Computed values

crystal	symmetry	case	method	remark	result
initially clean Ru(0001) after adsorption of 5.3 Cl atoms per nm²	-	lateral cell area of 0.76 nm²	r2SCAN+rVV10	from a provisional projection	initial-state average ICOHP of the back bonds to Ru left unbroken, for surface Ru that gains 1 added Cl neighbors -1.57 eV; bond-averaged ICOHP for intact back bonds from surface Ru with 1 added Cl to neighboring Ru, after modification -1.51 eV
lanthanum disilicide (LaSi$_2$)	I4$_1$/amd	La_Si-V_Si pair	r2SCAN + transition-state theory with r2SCAN vibrations	this method missed its lab check on diffusion in compounds; uses lower magnetic states in which it wasn't relaxed	log10 of the basal-plane defect diffusion coefficient in cm²/s at 300 °C -23.8
SiClI$_2$(ads) → SiI$_2$(ads) + Cl(ads) on NiSi(111) with mixed Ni/Si termination	-	-	rev-vdW-DF2	-	chlorine-silicon distance in the activated complex (bond being broken) 2.77 Å; rigid-slab imaginary frequency at the first-order saddle point, given as a positive number 30 cm^-1; Bader charge on the adsorbate in the transition state (net) -0.43 e; ZPE correction to E$_a$,fwd -0.01 eV
gaseous Ru(acac)2(CO)2	-	10 Pa in 100 Pa of N2, acac: acetylacetonate	unimolecular rate theory on PBE0-D3(BJ)	the same calculation in ωB97M-V missed its lab check on main-group rates	common logarithm of the upper bound to the total one-step unimolecular thermal decomposition rate in s⁻¹ at 100 °C -6.3; common logarithm of the upper bound to the total one-step unimolecular thermal decomposition rate in s⁻¹ at 200 °C -1.2; common logarithm of the upper bound to the total one-step unimolecular thermal decomposition rate in s⁻¹ at 300 °C 2.2; common logarithm of the upper bound to the total one-step unimolecular thermal decomposition rate in s⁻¹ at 400 °C 4.5; temperature where the upper bound to the summed rate of one-step unimolecular decomposition pathways equals 0.01 s⁻¹ 180 °C